## LaAc(AsO4)2 (space group I-4m2, No. 119)
r²SCAN shifted to the HSE06 gap results
ordinary refractive index at 589 nm: 1.78
index of refraction for c-polarized light (589 nm): 1.85

## NZP-type RbTi2(PO4)3
r²SCAN shifted to the HSE06 gap results
ordinary refractive index at 589 nm: 1.86
index of refraction for c-polarized light (589 nm): 1.90

## C8H10BrNO (space group P-1, No. 2)
r²SCAN+rVV10 shifted to the HSE06 gap results
refractive index (589 nm, 46° from c): 1.63
589 nm refractive index along an indicatrix axis inclined at 32° to b: 1.90
refractive index (589 nm, 50° from c): 2.02

## Sr2BiSbO6 (space group P2_1/c, No. 14)
r²SCAN shifted to the HSE06 gap + spin-orbit coupling results
refractive index (589 nm, 15° from c): 2.22
real part of the refractive index for E ∥ b at 589 nm: 2.24
n(589 nm) at 20° from the a axis: 2.24

## Ba2S3 (space group Cm, No. 8)
r²SCAN+rVV10 shifted to the HSE06 gap results
real part of the refractive index for E ∥ b at 589 nm: 2.16
refractive index (589 nm, 28° from c): 2.17
n(589 nm) at 36° from the a axis: 2.54

## NaTbF4 (space group I4_1/amd, No. 141)
r²SCAN shifted to the HSE06 gap results
ordinary refractive index at 589 nm: 1.47
index of refraction for c-polarized light (589 nm): 1.48
experiment: NaTbF4 (hexagonal, P-6): refractive index 1.486 (in the basal plane), refractive index 1.506 (along c)

## Cs4TeO5 (space group I4, No. 79)
r²SCAN shifted to the HSE06 gap results
ordinary refractive index at 589 nm: 1.81
index of refraction for c-polarized light (589 nm): 1.73

## TlRhF4 (space group C2/c, No. 15)
r²SCAN shifted to the HSE06 gap results
refractive index at 589 nm normal to the bc plane: 1.96
index of refraction for c-polarized light (589 nm): 2.13
real part of the refractive index for E ∥ b at 589 nm: 2.15

## PbCd2Br6 (space group C2/m)
r²SCAN+rVV10 shifted to the HSE06 gap results
n(589 nm) at 33° from the a axis: 2.10
real part of the refractive index for E ∥ b at 589 nm: 2.15
refractive index (589 nm, 42° from c): 2.19

## RbNa3Be4Cl12 (space group R32, No. 155)
r²SCAN+rVV10 shifted to the HSE06 gap results
ordinary refractive index at 589 nm: 1.60
index of refraction for c-polarized light (589 nm): 1.54

## PbYInBr6 (space group P-31c, No. 163)
r²SCAN shifted to the HSE06 gap + spin-orbit coupling results
ordinary refractive index at 589 nm: 2.20
index of refraction for c-polarized light (589 nm): 2.15

## BiAlV2O8 (space group P-3m1)
r²SCAN shifted to the HSE06 gap results
ordinary refractive index at 589 nm: 2.17
index of refraction for c-polarized light (589 nm): 2.22